| formula | space group | theory | result |
|---|---|---|---|
| AlIn3Ga4As8 | R3m | DFT (PBEsol) | mixing energy relative to InGaAs2 and AlGaAs2 in the R3m structure 3.064 meV/atom |
| Ga4AlPAs4 | Imm2 | LDA+SOC | calculated min. direct gap 0.700 eV |